DFT results

We ran r²SCAN+U on KFe2O4 (space group C2/m, no. 12) (remark: the magnetic order is undecided) and found that its magnetic moment is 0.86 μB/atom.
When La6Co13Sn (space group I4/mcm, no. 140) is calculated with r2SCAN, the magnetic moment is 1.04 μB/atom.